First-principles data

ordered GeSe$_{0.25}$S$_{0.75}$ in P$\bar{1}$, No. 2, point defect Hf$_{Ge}$, alloy with ordered site occupancy, 2i crystallographic site with 3 adjacent sulfur atoms, 2.44 Å away on average by HSE => distance from the Hf atom to its nearest neighbour, S (charge +2) 2.52 Å, displacement of the Hf atom from the lattice site (charge +2) 0.41 Å, distance from the Hf atom to its nearest neighbour, S (charge +1) 2.56 Å, displacement of the Hf atom from the lattice site (charge +1) 0.41 Å, distance from the Hf atom to its nearest neighbour, S (charge 0) 2.49 Å, displacement of the Hf atom from the lattice site (charge 0) 0.45 Å